Calculated properties

Compound	Space group	Method	Result
SrCoF<sub>6</sub>	R-3m, no. 166	HSE06	highest Γ-point phonon frequency without LO–TO splitting (HSE06) 637 1/cm; HSE06-calculated scattering efficiency S of the strongest Raman band above 50 cm⁻¹ 230.0 10⁻⁹ per cm and steradian; total Raman scattering efficiency above 50 cm⁻¹ (HSE06, LO modes excluded) 447.0 10⁻⁹ per cm and steradian; integrated intensity of the strongest Raman mode normalized to the total spectral area, calculated with HSE06 51 %; position of the strongest Raman peak (HSE06) 626 1/cm
Mg<sub>2</sub>GeO<sub>4</sub>	Fd-3m, no. 227	r²SCAN	net magnetic moment μ 0.00 μB/atom
Sc<sub>2</sub>Pt(210) slab	Pnma, no. 62	r²SCAN	vacuum work function 3.73 eV
Mg<sub>2</sub>BiN	R-3m, no. 166	r²SCAN	net magnetic moment μ 0.00 μB/atom
Na3LiTeO5	P-1	r²SCAN	calculated band gap 3.17 eV
Mg2HgS3	Cmc21	r²SCAN	ΔH<sub>f</sub> -1.17 eV atom⁻¹
La3AgSnS7	P6_3	Boltzmann equation in r2SCAN+rVV10	off-diagonal fraction κ<sub>OD</sub>/κ<sub>L</sub> at 300 K (BTE, r2SCAN) 8.96 %; lattice thermal conductivity anisotropy ratio κ<sub>max</sub>/κ<sub>min</sub> at 300 K (BTE, r2SCAN) 1.84; worst-direction phonon thermal conductivity k<sub>ph</sub> at 300 K (Boltzmann transport, r2SCAN) 1.55 W/(m·K); mean ratio of phonon line width to phonon frequency at 300 K (DFT-BTE, r2SCAN) 1.95 %; Tr(κ<sub>L</sub>)/3 at 300 K from DFT (r2SCAN) and the Boltzmann transport equation 1.98 W/(m·K)
K<sub>3</sub>VO<sub>4</sub>	I-42m, no. 121	r²SCAN	electronic contribution to the dielectric constant from r2SCAN 2.48
strontium copper tellurate	I4/m	r2SCAN+U	calculated band gap 2.07 eV
SrCdCl<sub>4</sub>(110) slab	I4<sub>1</sub>/a, no. 88	r²SCAN	surface energy per unit area 0.30 J m⁻²
Ag<sub>4</sub>Bi<sub>2</sub>O<sub>5</sub>	Pnna, no. 52	Boltzmann equation in r2SCAN	off-diagonal fraction κ<sub>OD</sub>/κ<sub>L</sub> at 300 K (BTE, r2SCAN) 42.98 %; lattice thermal conductivity anisotropy ratio κ<sub>max</sub>/κ<sub>min</sub> at 300 K (BTE, r2SCAN) 1.49; worst-direction phonon thermal conductivity k<sub>ph</sub> at 300 K (Boltzmann transport, r2SCAN) 0.77 W/(m·K); mean ratio of phonon line width to phonon frequency at 300 K (DFT-BTE, r2SCAN) 5.72 %; Tr(κ<sub>L</sub>)/3 (r2SCAN, T = 300 K) 0.899 W/(m·K)
La<sub>4</sub>Zn<sub>2</sub>O	I4/mmm, no. 139	r²SCAN	ΔH<sub>f</sub> -1.04 eV atom⁻¹
ErFe6Ga6	Immm	r²SCAN	ΔH<sub>f</sub> -0.28 eV atom⁻¹
Mg2GaSbO6	R3	HSE06	ΔH<sub>f</sub> -2.16 eV atom⁻¹
antifluorite Na<sub>2</sub>Te	-	HSE06	calculated minimum direct energy gap 2.88 eV
CdAl<sub>4</sub>As<sub>4</sub>S	Imm2, no. 44	r²SCAN	ΔH<sub>f</sub> -0.67 eV atom⁻¹